{"formula": "Pb9(ClO4)2F16", "sg": "R-3", "xc": "the static χ⁽²⁾, static, by perturbation theory", "largest static nonlinear optical coefficient d for parallel polarisations [pm/V]": 0.00, "powder-averaged static SHG coefficient [pm/V]": 0.00}
{"formula": "RbZnI3", "sg": "Cmc2_1", "xc": "r²SCAN, static, by perturbation theory", "largest static nonlinear optical coefficient d for parallel polarisations [pm/V]": 7.94, "powder-averaged static SHG coefficient [pm/V]": 3.23}
{"formula": "CsHgBr3", "sg": "P3_121", "xc": "r²SCAN, static, by perturbation theory", "largest static nonlinear optical coefficient d for parallel polarisations [pm/V]": 0.04, "powder-averaged static SHG coefficient [pm/V]": 0.03}